Simulation summary

* Ga dangling bond (backed by three As) with Ge in place of the Ga near the interface of Al2O3 on In0.5Ga0.5As(110), In₀.₅Ga₀.₅As side of interface 2, the lower (110) face of In₀.₅Ga₀.₅As against Al₂O₃, 0.8 Å in: HSE (remark: one site in one model; a hybrid's energy for a metal is a doubtful reference; not checked against measurements) passivation reaction energy (negative if exothermic) exchanging atoms with Ge and α-Ga (Fermi level at mid-gap of In0.5Ga0.5As) 1.10 eV